DFT results

formula & symmetry & theory & result \\
\hline
cerium thorium protactinium phosphide Ce$_{2}$Th$_{3}$PaP$_{6}$ & C2/m, #12 & r2SCAN & shortest Pa–P bond length 2.84 Å; shortest Th–P bond length 2.91 Å; shortest Ce–P bond length 2.93 Å \\
EuCo3O6 & C2/m & r²SCAN+U & shortest Co–O bond length 1.91 Å; shortest Eu–O bond length 2.33 Å \\
potassium copper selenide KCu$_{4}$Se$_{3}$ & P4/mmm, #123 & r2SCAN & shortest Cu–Se bond length 2.41 Å; shortest K–Se bond length 3.43 Å \\
hafnium zirconium niobium nitride HfZr$_{2}$NbN$_{4}$ & P2/m, #10 & r2SCAN & shortest Hf–N bond length 2.23 Å; shortest Zr–N bond length 2.25 Å; shortest Nb–N bond length 2.26 Å \\
CoCmO$_{3}$ & R$\bar{3}$c, #167 & r²SCAN+U & shortest Co–O bond length 1.93 Å; Cm–O nearest-neighbor distance 2.32 Å \\
KTl2BiCl6 & R3 & r²SCAN+rVV10 & shortest Bi–Cl bond length 2.70 Å; shortest K–Cl bond length 2.99 Å; shortest Tl–Cl bond length 3.17 Å \\
AgScTe2 & R3m & r²SCAN+rVV10 & shortest Ag–Te bond length 2.70 Å; shortest Sc–Te bond length 2.89 Å \\
yttrium gold oxide YAuO$_{2}$ & P6$_{3}$/mmc, #194 & r2SCAN & shortest Au–O bond length 2.02 Å; shortest Y–O bond length 2.28 Å \\
intermetallic BaSr$_{6}$Mg$_{2}$ & C2/m, #12 & r2SCAN & shortest Sr–Mg bond length 3.62 Å; shortest Ba–Mg bond length 3.92 Å \\
Sr2AgPuO6 & C2/m & r2SCAN & shortest Pu–O bond length 1.99 Å; shortest Ag–O bond length 2.32 Å; shortest Sr–O bond length 2.48 Å \\
La3IrNSe & P21/m & r²SCAN+rVV10 & shortest La–N bond length 2.26 Å; shortest La–Ir bond length 2.78 Å; shortest La–Se bond length 3.16 Å \\
Cl6 K1 Rh1 Tl2 & P21/c & r²SCAN+rVV10 & shortest Rh–Cl bond length 2.35 Å; shortest K–Cl bond length 2.98 Å; shortest Tl–Cl bond length 3.14 Å \\
intermetallic Pt$_{2}$Cu$_{3}$Zn$_{3}$ & Pmmm, #47 & r2SCAN & NN Cu–Cu separation 2.61 Å; shortest Cu–Zn bond length 2.62 Å; shortest Pt–Zn bond length 2.63 Å \\
intermetallic La$_{3}$Ni & P2$_{1}$/m, #11 & r2SCAN & shortest La–Ni bond length 2.82 Å \\
La2AuGa3 & Fmmm & r2SCAN & NN Ga–Ga separation 2.48 Å; shortest Au–Ga bond length 2.60 Å; shortest La–Au bond length 3.27 Å \\
intermetallic Sc$_{3}$Pt$_{4}$Al & P4/mmm, #123 & r2SCAN & shortest Pt–Al bond length 2.69 Å; shortest Sc–Pt bond length 2.82 Å \\
platinum silicide PtSi$_{2}$ & Cmce, #64 & r2SCAN & NN Si–Si separation 2.40 Å; shortest Pt–Si bond length 2.46 Å \\
yttrium rhodium boride Y$_{2}$Rh$_{9}$B$_{6}$ & P6/mmm, #191 & r2SCAN & shortest Rh–B bond length 2.13 Å; shortest Y–Rh bond length 3.00 Å \\
P$_{4}$O$_{7}$S & P$\bar{1}$, #2 & r²SCAN+rVV10 & shortest P–O bond length 1.45 Å; shortest P–S bond length 1.88 Å \\
Rb2UO2Cl4·2H2O & P-1 & r2SCAN & shortest O–H bond length 0.97 Å; shortest U–O bond length 1.78 Å; shortest H–Cl bond length 2.38 Å; shortest Rb–O bond length 2.89 Å \\
palladium tin germanide Pd$_{5}$SnGe & P4/mmm, #123 & r2SCAN & shortest Pd–Ge bond length 2.50 Å; shortest Pd–Sn bond length 2.84 Å \\
Cs$_{2}$Cu$_{2}$P$_{6}$O$_{18}$·8H$_{2}$O & P$\bar{1}$, #2 & r²SCAN+U & shortest H–O bond length 0.97 Å; shortest P–O bond length 1.48 Å; shortest Cu–O bond length 1.96 Å; shortest Cs–O bond length 3.07 Å \\
copper nickel selenide Cu$_{4}$NiSe$_{4}$ & I$\bar{4}$2m, #121 & r2SCAN & shortest Cu–Se bond length 2.37 Å; shortest Ni–Se bond length 2.41 Å \\
C$_{5}$H$_{8}$O$_{4}$ & C2/c, #15 & r²SCAN+rVV10 & shortest H–O bond length 1.01 Å; shortest C–H bond length 1.09 Å; shortest C–O bond length 1.23 Å \\